DFT results

Formula  Symmetry  Theory  Bulk modulus [GPa]
Y6Zn2AlIn3  I4mm, tetragonal  PBEsol  67